First-principles data

When ordered Al₀.₇₅In₀.₂₅Se [Pm3̄m] (-0.8% [110] uniaxial strain) is calculated with r²SCAN (remark: without LO-TO splitting), the highest optical phonon frequency at Γ is 183 cm-1.